{"compound": "InNaTe2", "space_group": "I4/mcm, tetragonal", "method": "r2SCAN+rVV10", "density [g/cm³]": 5.28, "energy above competing phases [meV/atom]": -18, "cohesive energy [eV/atom]": 2.91}
{"compound": "La2RuN3", "space_group": "Immm", "method": "r2SCAN", "density [g/cm³]": 7.50, "energy above competing phases [meV/atom]": -31, "cohesive energy [eV/atom]": 5.86, "states at Fermi level [per eV per atom]": 0.03}